Calculated properties

compound & space group & system & theory & remark & result \\
\hline
Cd_In defect in a free-standing InSe monolayer & - & - & r2SCAN+rVV10 + SOC & such values missed their lab check & charge-state transition level (+1/0) referenced to the VBM 0.13 eV; charge-state transition level (+1/0) under the CBM 1.92 eV; absolute (+1/0) transition level (vacuum level = 0) -6.11 eV; charge-state transition level (0/−1) referenced to the VBM 0.79 eV; charge-state transition level (0/−1) under the CBM 1.26 eV; absolute (0/-1) transition level (vacuum level = 0) -5.45 eV \\
O interstitial in amorphous In-Zn-O (In:Zn = 1:2) & - & at a site where it rests at charge 0 as a peroxide ion, with O bonded to Zn at 1.97 Å, Zn at 2.08 Å, and O bonded to In at 2.13 Å, In at 2.23 Å, Zn at 2.42 Å & hybrid DFT (HSE06) & a learned potential made the glass; not checked against measurements, and a related check on crystals missed; one site in one model & charge-state transition level (0/−2) referenced to the VBM 1.66 eV \\
MgAl2O4 spinel & Fd-3m & interstitial Cl & G₀W₀@r2SCAN + r2SCAN relaxation energies & a lower state may be missing; not converged with the cell's size; the carriers may be the host's own; a charge may not be stable; the host's gap may be too narrow; not checked against measurements & charge-state transition level (+2/+1) referenced to the VBM 0.72 eV \\
ferroelectric lithium metaniobate & R3c & Mg in an interstitial position & r2SCAN with HSE06 band edges + a polaron self-interaction correction & a lower state may be missing; the host's gap is unsure; the guest may have taken a host atom's site & charge-state transition level (+2/+1) referenced to the VBM 4.41 eV; charge-state transition level (+2/+1) under the CBM 0.62 eV \\
4H-carborundum & - & silicon divacancy, on the quasi-cubic site of Si and the quasi-cubic site of Si, net spin 3 μB at charge -1 and 4 μB at charge -2 & HISS & the same atoms are lower as another defect; the spin is unsure; the pair isn't bound at some charges; this method missed its lab check & charge-state transition level (−1/−2) referenced to the VBM 2.09 eV; charge-state transition level (−1/−2) under the CBM 1.60 eV \\
rutile tin(IV) oxide & P42/mnm & Pt in an interstitial position & G₀W₀@r2SCAN + r2SCAN relaxation energies & a lower state may be missing; spin-orbit coupling matters here, and is left out; less sure for a partly filled d or f shell; an unsure finite-size correction; a charge may not be stable; the host's gap may be too narrow; not converged with the cell's size; not checked against measurements & charge-state transition level (+3/+2) referenced to the VBM 1.67 eV \\
wurtzite gallium mononitride & P63mc & Ge-on-Ga substitution paired with H in an interstitial position, in its lowest form at each charge & hybrid DFT (HSE06) & the pair may not be bound; not checked against measurements & charge-state transition level (+2/0) referenced to the VBM 2.27 eV; rate of change with pressure of E_T − E_V for the (+2/0) level -16 meV/GPa; pressure coefficient of the energy separation from the (+2/0) level up to the CBM 54 meV/GPa \\
BN & F-43m & interstitial C & G₀W₀@r2SCAN + r2SCAN relaxation energies & a lower state may be missing; the host's gap may be too narrow; not converged with the cell's size; not checked against measurements & charge-state transition level (+2/+1) referenced to the VBM 1.43 eV; charge-state transition level (+1/0) referenced to the VBM 2.96 eV; charge-state transition level (0/−1) referenced to the VBM 4.56 eV \\
extra Ti atom on the surface of free-standing pentagonal monolayer PdSe2 & - & - & r2SCAN+rVV10 + SOC & such values missed their lab check & charge-state transition level (+1/0) referenced to the VBM 0.08 eV; charge-state transition level (+1/0) under the CBM 1.53 eV; absolute (+1/0) transition level (vacuum level = 0) -5.53 eV; charge-state transition level (0/−1) referenced to the VBM 1.29 eV; charge-state transition level (0/−1) under the CBM 0.32 eV; absolute (0/-1) transition level (vacuum level = 0) -4.32 eV \\
diamond cubic Si & Fd-3m & interstitial Y, net spin 0 μB at charge +3 and 1 μB at charge +2 & HISS & this method missed its lab check & charge-state transition level (+3/+2) referenced to the VBM 0.46 eV; charge-state transition level (+3/+2) under the CBM 0.96 eV \\
monoclinic HfO2 & P21/c & Ta on Hf's site, net spin 1 μB at charge 0 and 2 μB at charge -1 & hybrid DFT (HSE06) & - & charge-state transition level (0/−1) referenced to the VBM 5.19 eV; charge-state transition level (0/−1) under the CBM 0.53 eV \\
bixbyite diindium trioxide & - & Re-on-In substitution, on the 24d site with 6 O neighbours at a mean 2.19 Å & G₀W₀@r2SCAN + r2SCAN relaxation energies & a lower state may be missing; spin-orbit coupling matters here, and is left out; less sure for a partly filled d or f shell; an unsure finite-size correction; the host's gap may be too narrow; not converged with the cell's size; not checked against measurements & charge-state transition level (+4/+3) referenced to the VBM 0.65 eV \\
vacancy of P beside a vacancy of P in the same plane in free-standing monolayer phosphorene & - & - & dielectric-dependent range-separated hybrid r2SCAN & such values missed their lab check & charge-state transition level (0/−1) referenced to the VBM 2.00 eV; charge-state transition level (0/−1) under the CBM 0.15 eV; absolute (0/-1) transition level (vacuum level = 0) -3.76 eV \\
α-diantimony tritelluride & - & N-on-Te substitution, on the 6c site with 3 Sb neighbours at a mean 3.00 Å & r2SCAN+rVV10 with HSE06 band edges + a hydrogenic model with r2SCAN's band mass & an unsure finite-size correction; spin-orbit coupling matters here, and is left out; this method missed its lab check & charge-state transition level (0/−1) referenced to the VBM 0.00 eV; charge-state transition level (0/−1) under the CBM 0.43 eV \\
Zr on Mo's site beside a vacancy of S in free-standing monolayer 2H-MoS2 & - & - & r2SCAN+rVV10 + SOC & such values missed their lab check & charge-state transition level (+1/0) referenced to the VBM -0.25 eV; charge-state transition level (+1/0) under the CBM 1.98 eV; absolute (+1/0) transition level (vacuum level = 0) -6.38 eV; charge-state transition level (0/−1) referenced to the VBM 0.70 eV; charge-state transition level (0/−1) under the CBM 1.03 eV; absolute (0/-1) transition level (vacuum level = 0) -5.42 eV \\
CuAu-I GaAlAs2 & - & Sb-on-Ga substitution, an ordered alloy & hybrid DFT (HSE06) & - & charge-state transition level (+2/+1) referenced to the VBM 0.84 eV; charge-state transition level (+2/+1) under the CBM 1.01 eV; charge-state transition level (+1/0) referenced to the VBM 1.21 eV; charge-state transition level (+1/0) under the CBM 0.64 eV \\